{"formula": "CuMnP₂S₆", "sg": "C2", "xc": "r2SCAN+rVV10 shifted to the HSE06 gap", "real part of the refractive index for E ∥ b at 589 nm": 0.05, "refractive index (589 nm, nearly ⊥ bc plane)": 1.03, "refractive index n for 589 nm light polarised at 3° to the c axis": 2.34}
{"formula": "Bi₄As₂S₃", "sg": "P3̄m1", "xc": "r2SCAN+rVV10 shifted to the HSE06 gap", "ordinary refractive index at 589 nm": 7.75, "index of refraction along c at a wavelength of 589 nm": 7.43}
{"formula": "Rb2K3PuO6", "sg": "C2/m", "xc": "r2SCAN shifted to the HSE06 gap", "n(589 nm) at 22° from the a axis": 1.91, "real part of the refractive index for E ∥ b at 589 nm": 1.92, "refractive index n for 589 nm light polarised at 44° to the c axis": 1.94}
{"formula": "C₁₂H₈B₂Br₂O₂", "sg": "P2₁/c", "xc": "r2SCAN+rVV10 shifted to the HSE06 gap", "real part of the refractive index for E ∥ b at 589 nm": 1.73, "n(589 nm) at 53° from the a axis": 2.07, "refractive index n for 589 nm light polarised at 30° to the c axis": 2.13}
{"formula": "MgCoMn₃O₈", "sg": "R3̄m", "xc": "r2SCAN+U shifted to the HSE06 gap", "ordinary refractive index at 589 nm": 2.61, "index of refraction along c at a wavelength of 589 nm": 2.18}
{"formula": "Ag₂ZnBr₄", "sg": "I4̄2m", "xc": "r2SCAN+rVV10 shifted to the HSE06 gap", "ordinary refractive index at 589 nm": 1.97, "index of refraction along c at a wavelength of 589 nm": 1.99}
{"formula": "TlPaWO₆", "sg": "Imma", "xc": "r2SCAN shifted to the HSE06 gap", "refractive index at 589 nm for light polarized along a": 2.22, "real part of the refractive index for E ∥ b at 589 nm": 2.21, "index of refraction along c at a wavelength of 589 nm": 2.23}
{"formula": "CsCaDyCl₆", "sg": "P312", "xc": "r2SCAN+rVV10 shifted to the HSE06 gap", "ordinary refractive index at 589 nm": 1.63, "index of refraction along c at a wavelength of 589 nm": 1.62}
{"formula": "K2PtI6", "sg": "P4/mnc", "xc": "r2SCAN shifted to the HSE06 gap+SOC", "ordinary refractive index at 589 nm": 3.58, "index of refraction along c at a wavelength of 589 nm": 2.99}
{"formula": "potassium carbodiimide (K₂CN₂)", "sg": "C2/m", "xc": "r2SCAN shifted to the HSE06 gap", "real part of the refractive index for E ∥ b at 589 nm": 1.55, "n(589 nm) at 26° from the a axis": 1.57, "refractive index n for 589 nm light polarised at 44° to the c axis": 2.02}
{"formula": "Ag₃VSe₂S₂", "sg": "Cmm2", "xc": "r2SCAN+rVV10 shifted to the HSE06 gap", "refractive index at 589 nm for light polarized along a": 3.18, "real part of the refractive index for E ∥ b at 589 nm": 3.16, "index of refraction along c at a wavelength of 589 nm": 3.17}
{"formula": "ordered Rb₀.₅K₀.₅EuBi", "sg": "P4mm", "xc": "r2SCAN+rVV10 shifted to the HSE06 gap", "ordinary refractive index at 589 nm": 2.62, "index of refraction along c at a wavelength of 589 nm": 2.63}
{"formula": "CsCuRhCl₆", "sg": "C2", "xc": "r2SCAN+rVV10 shifted to the HSE06 gap", "refractive index n for 589 nm light polarised at 16° to the c axis": 1.85, "n(589 nm) at 18° from the a axis": 2.01, "real part of the refractive index for E ∥ b at 589 nm": 2.02}
{"formula": "NiTc₂O₈", "sg": "P3̄m1", "xc": "r2SCAN+U+rVV10 shifted to the HSE06 gap", "ordinary refractive index at 589 nm": 2.24, "index of refraction along c at a wavelength of 589 nm": 2.22}
{"formula": "Cs₂Al₂O(OH)₆", "sg": "Aea2", "xc": "r2SCAN shifted to the HSE06 gap", "refractive index at 589 nm for light polarized along a": 1.57, "real part of the refractive index for E ∥ b at 589 nm": 1.57, "index of refraction along c at a wavelength of 589 nm": 1.56}
{"formula": "Na₅NiO₂(CO₃)", "sg": "Pmm2", "xc": "r2SCAN+U shifted to the HSE06 gap", "refractive index at 589 nm for light polarized along a": 1.63, "real part of the refractive index for E ∥ b at 589 nm": 1.72, "index of refraction along c at a wavelength of 589 nm": 1.77}
{"formula": "LuSAt", "sg": "Pmmn", "xc": "r2SCAN+rVV10 shifted to the HSE06 gap", "refractive index at 589 nm for light polarized along a": 2.55, "real part of the refractive index for E ∥ b at 589 nm": 2.36, "index of refraction along c at a wavelength of 589 nm": 2.39}
{"formula": "C3H7ClN6", "sg": "C2/m", "xc": "r2SCAN+rVV10 shifted to the HSE06 gap", "refractive index (589 nm, nearly ⊥ ab plane)": 1.55, "n(589 nm) at 4° from the a axis": 1.86, "real part of the refractive index for E ∥ b at 589 nm": 1.93}
{"formula": "Zn3TeSe2", "sg": "Cc", "xc": "r2SCAN+rVV10 shifted to the HSE06 gap", "n(589 nm) at 34° from the a axis": 2.78, "real part of the refractive index for E ∥ b at 589 nm": 2.78, "refractive index n for 589 nm light polarised at 14° to the c axis": 2.79}
{"formula": "C₁₀H₆CdN₁₂", "sg": "I4₁/amd", "xc": "r2SCAN+rVV10 shifted to the HSE06 gap", "ordinary refractive index at 589 nm": 1.70, "index of refraction along c at a wavelength of 589 nm": 2.04}
{"formula": "V₃S₅", "sg": "P1", "xc": "r2SCAN shifted to the HSE06 gap", "refractive index at 589 nm for light polarized at 22° to b": 3.30, "n(589 nm) at 12° from the a axis": 3.91, "refractive index n for 589 nm light polarised at 36° to the c axis": 4.15}
{"formula": "Sr4GaON3", "sg": "Pbca", "xc": "r2SCAN shifted to the HSE06 gap", "refractive index at 589 nm for light polarized along a": 2.33, "real part of the refractive index for E ∥ b at 589 nm": 2.44, "index of refraction along c at a wavelength of 589 nm": 2.37}
{"formula": "Rb₃Sr₂US₆", "sg": "C2/m", "xc": "r2SCAN+rVV10 shifted to the HSE06 gap", "refractive index n for 589 nm light polarised normal to (001)": 2.07, "real part of the refractive index for E ∥ b at 589 nm": 2.13, "refractive index at 589 nm for light polarized along a": 2.13}
{"formula": "CaSiP₂", "sg": "P4₁2₁2", "xc": "r2SCAN shifted to the HSE06 gap", "ordinary refractive index at 589 nm": 3.29, "index of refraction along c at a wavelength of 589 nm": 3.26}